DFT results

Sn2Pt5 (space group P4/mmm, No. 123), Bi on the Sn site (12-fold site), x_Bi = 25% by SG4 → DOS within ~0.4 eV of EF 0.370 states/eV per atom
(100)-oriented ordered Cd0.6Hg0.4S0.8Se0.2 surface (space group I-4m2, No. 119), 4.2 Å thick film by HSE06 → electron affinity (EA) 3.73 eV
Au2SbTe (space group R-3m, No. 166) by MACE-MPA-0 (machine-learned potential) → K0 74 GPa
ordered In0.2Al0.8As0.8Sb0.2 (space group R3m, No. 160) by HSE06 → calculated lowest direct bandgap 1.302 eV
(11-20)-oriented TlYSSe surface (space group P63mc, No. 186), 6.0 Å thick film by HSE06 → electron affinity (EA) 2.20 eV
LaAuCu4 (space group F-43m), neutral La vacancy, 24-atom cell, from the pure elements by SevenNet-0 (machine-learned potential) → ΔEf 2.80 eV
BaIr4Ge6 (space group I-42m) by r²SCAN+rVV10+SOC → average volume per atom 18.4 Å³/atom
La2S2Po (space group P-3m1) by SOGGA → heat of formation -1.90 eV per atom
rock-salt lead monoselenide, vanadium on the Pb site, 1/16 substitution by r²SCAN+rVV10 → total spin magnetic moment of the cell 3 μ_B, largest atomic spin magnetic moment 2.738 μ_B
(001)-oriented gadolinium monobismuthide surface (space group Fm-3m, No. 225), 12.6 Å thick film by PBEsol (remark: doubtful) → work function Φ 3.99 eV
RhZr6As2 (space group P31m, No. 157), neutral N interstitial, 27-atom simulation cell by r2SCAN → largest displacement of a host atom 0.296 Å
WCrMn4 (space group F-43m), Sb substituting for Cr, 1 in 4 by SOGGA11 → DOS within ~0.4 eV of EF 1.539 states/eV per atom
(100)-oriented Rh5Nb surface (space group Cmmm, No. 65), 7.7 Å thick film by LDA (remark: doubtful: it includes the strain energy of another functional's geometry) → specific surface energy 3.25 J/m^2
(100)-oriented ZnSr2NAs surface (space group P21/m, No. 11), 13.0 Å thick film by HSE06 → mean nearest-neighbour (NN) spacing 2.305 Å, height difference between the highest and lowest nuclei in the film 10.79 Å, minimum interatomic distance 1.913 Å
ordered Sn0.1Ge0.3Si0.6 (space group Imm2, No. 44), neutral O interstitial, 30-atom supercell, referenced to the pure elements by vdW-DF2 (remark: doubtful: it includes the strain energy of another functional's geometry) → ΔEf -2.85 eV
ordered Rb0.5Li0.5HCl2 (space group I222, No. 23) by HSE06 → average volume per atom 24.0 Å³/atom